Simulation summary

hydrogenated amorphous silicon carbide (a-SiC:H, 42 at.% H, Si₄₀C₄₄H₆₀ cell), reaction Si-C + CH3OH → Si-OCH3 + H-C of one molecule with one Si-C bond, lowest found in a search over such bonds
functional: r²SCAN+rVV10
remark: barely checked against measurements; the glass is a bond-switching model; probably about 0.2 eV too low, to judge by coupled cluster on molecules; the attacked bond doesn't fully break
saddle-point energy (isolated molecule + pristine glass taken as zero): 1.10 eV

organosilicate glass (SiCOH) with CH3/Si = 1 (Si₂₂C₂₂O₃₃H₆₆ model), reaction Si-CH3 + CH3OH → Si-OCH3 + CH4 of one molecule with one Si-CH3 bond, lowest found in a search over such bonds
functional: PBE0-D3(BJ) on r²SCAN+rVV10 geometries
remark: barely checked against measurements; the glass is a bond-switching model; probably about 0.2 eV too low, to judge by coupled cluster on molecules
saddle-point energy (isolated molecule + pristine glass taken as zero): 1.55 eV